Computed values

luzonite (Cu3AsS4) (at 1.5 GPa) was studied in PBEsol, where its electronic DOS in a window of about ±0.2 eV centered on the Fermi energy equals 0.145 states/eV per atom.
LaGd5IrSe2 (No. 38) was studied in PBEsol, where its electronic DOS in a window of about ±0.2 eV centered on the Fermi energy equals 1.136 states/eV per atom, its spin polarization P close to the Fermi level equals -26.69 % and its largest single-site spin moment (m_max) equals 7.083 μ_B.
Ni2CuIn5 (No. 44) was studied in PBEsol, where its electronic DOS in a window of about ±0.2 eV centered on the Fermi energy equals 0.469 states/eV per atom.
CdSnTe2 (No. 123) (on the lattice of PbSnTe2) was studied in HSE06, where its electronic DOS in a window of about ±0.2 eV centered on the Fermi energy equals 0.164 states/eV per atom and its mean Fermi velocity ⟨vF⟩ equals 7.018 10⁵ m/s.
CrIr3 (No. 221) was studied in PBEsol, where its electronic DOS in a window of about ±0.2 eV centered on the Fermi energy equals 0.715 states/eV per atom, its mean Fermi velocity ⟨vF⟩ equals 5.622 10⁵ m/s, its spin polarization P close to the Fermi level equals 40.91 %, its modulus of rigidity (Hill average) equals 237.6 GPa, its Young's modulus (Voigt–Reuss–Hill average) equals 581.0 GPa and its elastic stiffness coefficient c11 equals 586.6 GPa.
Hf2ReRh (No. 123) (on the lattice of Hf2MnRh) was studied in r²SCAN, where its electronic DOS in a window of about ±0.2 eV centered on the Fermi energy equals 0.273 states/eV per atom, its mean Fermi velocity ⟨vF⟩ equals 4.860 10⁵ m/s, its modulus of rigidity (Hill average) equals 110.2 GPa, its Young's modulus (Voigt–Reuss–Hill average) equals 290.4 GPa, its elastic stiffness coefficient c11 equals 444.2 GPa and its elastic stiffness coefficient c12 equals 192.0 GPa.
Within PBEsol, Pd7In (No. 139) (at 5 GPa) is found to have an electronic DOS in a window of about ±0.2 eV centered on the Fermi energy of 1.235 states/eV per atom.
Within r²SCAN, Pb2HfNbO6 (No. 107) is found to have an electronic DOS in a window of about ±0.2 eV centered on the Fermi energy of 0.431 states/eV per atom and a total-energy difference E − E_P4/mmm of -0.17 meV per atom.